We ran r2SCAN+D3(BJ) on ZrV2SnSe8 (No. 164) (FM state) and found that its formation enthalpy is -0.86 eV atom⁻¹.